Formula; Symmetry; Case; Theory; Remark; Result
rebonded SB steps on clean Si(001)-(2×1); -; reaction AsH2C(CH3)3(g) → AsHC(CH3)3* + H* (dissociative adsorption) at the two atoms of the upper terrace's last dimer (bare Si and bare Si), surface supercell of 4.73 nm²; r2SCAN+rVV10; "this method missed its lab check on barriers; a bare dimer is flat rather than buckled in some state; the steps were kept buckled, though a level form with spins is lower in some methods"; transition-state energy relative to the separated reactants -0.79 eV
monoclinic HfO2; P21/c; point defect H_i, charge 0, spin 1/2, about C1 symmetry, nucleus: O with 3 Hf at 2.05 to 2.14 Å and 1 H at 2.18 Å, 2.18 Å from the atom with the most spin; r2SCAN on HSE06 geometries; this charge is never the stable one; "¹⁷O C_Q -0.58 MHz; Voronoi spin population of the atom 0.026 electrons"
H-terminated 4H-SiC(0001) (one H per surface Si atom); -; reaction Si-H* + MoO2Cl2 → Si-MoO2Cl* + HCl, supercell area of 0.98 nm²; r2SCAN+rVV10; on the hexagonally stacked one of this polytype's two terraces; "H–Cl separation at the saddle point for the bond that forms 1.40 Å; Mo–Si separation at the saddle point for the bond that forms 3.11 Å; Si–H separation at the saddle point for the bond that breaks 2.39 Å; TS imaginary frequency (lower bound) 186 1/cm"
amorphous In-Ga-Zn oxide (In:Ga:Zn = 10:1:1); -; O atom (of those within 4 Å) whose 1s level changes most at an O vacancy holding one H (charge +1); LAK ΔSCF on r2SCAN geometries; "not checked against measurements; a learned potential made the glass"; site-to-site variation (1σ) in the O 1s core-level shift across 12 sites 0.34 eV
bilayer of H-MoSTe (S-Mo-Te from the bottom) on MoSe2 sliding from AbA BcB to AbA CaC stacking; -; stacking sequence read from the bottom up, capital letters denote anions, lattice-matched by strain; r2SCAN+rVV10; not checked against measurements; "lattice parameter a 3.325 Å; in-plane biaxial strain of the MoSe2 layer 0.69 %; biaxial strain of the H-MoSTe (S-Mo-Te from the bottom) layer -0.73 %; magnitude of the electrostatic potential step across a lone H-MoSTe layer on this lattice 1.536 V; change in the electrostatic potential jump, upper minus lower vacuum 133.9 mV; 2D ferroelectric polarization (half the magnitude of the out-of-plane dipole change per area on switching) 0.593 pC/m"
Ag3Ca5; I4/mcm; cell and coordinates from the r²SCAN meta-GGA; LAK + Boltzmann transport with a constant mean free path; not checked against measurements; "transverse Lorentz-force magnetoresistance Δρ/ρ (mean over three axes, B × MFP = 100 T nm) 8.2 %; transverse Lorentz-force magnetoresistance Δρ/ρ (mean over three axes, B × MFP = 1000 T nm) 140 %; orbital contribution to the longitudinal magnetoresistance at Bλ = 100 T nm, averaged over x, y and z 5.3 %; orbital contribution to the longitudinal magnetoresistance at Bλ = 1000 T nm, averaged over x, y and z 60 %"
substrate-free ZrO2 film with a thickness of 6 cation layers, cut parallel to the (001) plane of the polar Pca21 crystal; -; polar c axis, 1×2 supercell, 1 OH⁻ adsorbed on the positive surface and as many H⁺ on the negative surface per 53 Å² cell; r2SCAN on r2SCAN+rVV10 geometries; "not checked against measurements; includes the effect of the field from its faces' net charge; rough, as the bare film leaves this phase"; E(products) − E(reactants) per pair of charges put on the faces when the bare slab takes up H2O -0.957 eV
CH3CH2CHCH2_ads on iridium (211); -; -; r2SCAN+rVV10//rev-vdW-DF2; the same calculation in rev-vdW-DF2 missed its lab check; "chemisorption or physisorption energy (negative if bound) -2.44 eV; ΔE_f [CH4(g)/H2(g) reference] 1.45 eV"
Ga-doped Si3Ge (P-4m2, 3.12% of Ge sites substituted, 3.8×10²⁰ cm⁻³); -; ordered alloy supercell, periodic charge-neutral doping, pristine r2SCAN lattice constants, SOC not included; r²SCAN; not checked against measurements; depth of the Fermi level below the VBM (pristine host, same hole density, compensating jellium) 0.187 eV
bare ruthenium(0001); -; "reaction HfI4 → HfI3* + I* at a full inhibitor layer of ethanol (bound by EtOH → C2H5O* + ½ H2; 5.7 per nm²), less one molecule per cell,, supercell area of 1.57 nm²"; r2SCAN+rVV10; the inhibitors move aside, over an unknown barrier; "transition-state Hf–I distance (reacting atoms) 4.11 Å; transition-state I–Ru distance (reacting atoms) 3.32 Å"
vacant O site in amorphous In2O3; -; number of atoms: 180, sample index: 2; HSE; "a learned potential made the glass; not checked against measurements; the RPA puts such levels lower in energy"; energy of the conduction band minimum relative to the (+2/0) transition level, between each charge state's most favourable site -0.60 eV
the reaction COOH* → CO* + OH* on Al-terminated γ-TiAl(110); -; -; r2SCAN+rVV10//rev-vdW-DF2; "not checked against measurements; the slab's lower magnetic state isn't used"; Δ_rE for separately adsorbed species -1.45 eV
gas-phase dissociative electron attachment e⁻ + Hf(NH2)2(NMe2)2 → Hf(NH2)(NMe2)2 + NH2⁻; -; -; ωB97M-V//ωB97X-D3(BJ); not checked against measurements; 0 K thermochemical limit for the reaction 3.98 eV
β-Si3N4; P63/m; interstitial Pt, charge -1, spin 1/2, about C3h symmetry, nucleus: Pt with 9 N at 2.55 to 2.93 Å and 3 Si at 2.58 Å, part of the defect and with the most spin; HSE; "transition-metal guests' couplings missed their lab check; this charge is never the stable one; much of the isotropic part may be the PAW potential's error; the orbital term is left out, and may be large"; isotropic ¹⁹⁵Pt hyperfine coupling constant A_iso 26389 MHz
reduced-density amorphous InGaZnO4 (ρ = 5.24 g cm⁻³); -; "O atom (bonded to 2 In, 1 Ga and 1 Zn; 3.79 Å from the defect) at interstitial H (charge -1; as a hydroxyl; nearest metals Ga at 2.4 Å, Zn at 2.5 Å, Zn at 2.5 Å, In at 2.6 Å and In at 3.1 Å)"; r²SCAN; "such values missed their lab check; a learned potential made the glass; metals trap two of the electrons, and in HSE06 such forms are almost never as stable as charge +1; includes a lasting rearrangement of the glass"; "¹⁷O quadrupolar coupling constant C_Q 2.92 MHz; quadrupolar asymmetry 0.62"
NH2CH2CH2N adsorbed on Al/Ni-terminated NiAl(110); -; -; optB88-vdW//rev-vdW-DF2; the same calculation in rev-vdW-DF2 missed its lab check; ΔE_f (vs. NH3(g), CH4(g), H2(g)) 1.11 eV
(110) face of bare tungsten; -; ordered monolayer of the carboxylic acid C3H6O2 (R-COOH → RCOO* + ½ H2, R = ethyl), packing density 3.54 molecules/nm², 1 per supercell; BEEF-vdW on rev-vdW-DF2 geometries; not checked against measurements; WF of the uncoated surface 5.05 eV
the gas-phase reaction AsBr2 → AsBr + Br; -; -; r2SCAN-D4//PBE0-D3(BJ); -; bond dissociation enthalpy, ΔH_298 261.3 kJ/mol
a Ga dangling bond (backed by three N) near the interface of Si3N4 on the polar faces of GaN; -; 0.6 Å into the GaN from interface 1, the Ga face, (0001), of GaN against Si3N4, total charge 0, reaction: Ga-H + H′2 → Ga-H′ + HH′; r²SCAN; "one path at one site in one model; only H's modes are counted; not checked against measurements"; "ΔZPE of the forward barrier for H -0.065 eV; ZPE correction to E_a,fwd with D in place of H -0.046 eV; ZPVE correction to the reverse reaction barrier with H -0.064 eV; change in reverse barrier height due to zero-point energy, D case -0.046 eV; reaction-energy shift from zero-point motion for ¹H 0.000 eV; reaction ZPE change, products minus reactants, with D 0.000 eV"
2×1-reconstructed Si(001) with a single atomic layer of Ge at the surface, otherwise H-saturated; -; "reaction PHC(CH3)3* → PH2* + CH2C(CH3)2(g) (β-hydride elimination; the group's β H atom goes to the P atom that bore the alkyl) at the two atoms of one dimer (Ge-PHC(CH3)3 and Ge-H), surface supercell of 2.36 nm²"; RPBE//r2SCAN+rVV10; "not checked against measurements; a lower path may exist"; "E_act 2.02 eV; reverse activation energy from the adsorbed products 1.74 eV"
amorphous indium-gallium oxide (3:1 In:Ga); -; "O atom (of a hydroxyl; neighbours Ga at 1.92 Å (which has 3 O), In at 2.32 Å (6 O), In at 2.34 Å (6 O); H at 0.970 Å; 0.97 Å from the defect) at an O vacancy holding two H (charge +2; as one H on metal and a hydroxyl; the missing O was bonded to 2 In and 2 Ga; nearest metals Ga at 2.0 Å, In at 2.2 Å, Ga at 2.2 Å, In at 2.7 Å and Ga at 3.4 Å)"; LAK on r2SCAN geometries; "such values missed their lab check; a learned potential made the glass"; "¹⁷O quadrupolar coupling constant C_Q -6.54 MHz; quadrupolar asymmetry 0.64"
dissociative electron attachment to gas-phase HfF4(OH2) producing HfF4⁻ and H2O; -; -; ωB97M-V//ωB97X-D3(BJ); not checked against measurements; 0 K thermochemical limit for the reaction 0.37 eV
the reaction SiHOH* → SiOH* + H* on Mo(111); -; -; harmonic transition-state theory on r2SCAN+rVV10//rev-vdW-DF2; the same calculation in rev-vdW-DF2 missed its lab check on barriers; "decadic logarithm of the forward rate coefficient in s⁻¹ at 200 °C 12.2; decadic logarithm of the forward rate coefficient in s⁻¹ at 300 °C 12.3; decadic logarithm of the forward rate coefficient in s⁻¹ at 400 °C 12.5; log10 k_b (s⁻¹ per site, unit coverages) at 300 °C 9.4"
amorphous Al2O3 layer contacted on both sides by Pt(111); -; "Pt atom (bonded to 1 Al at 2.45 Å and 9 Pt at 2.68 to 2.97 Å; in the electrode's outer plane) in a stack"; r²SCAN; one small model of the interface; topological (Bader) charge of Pt in the ground state -0.58 e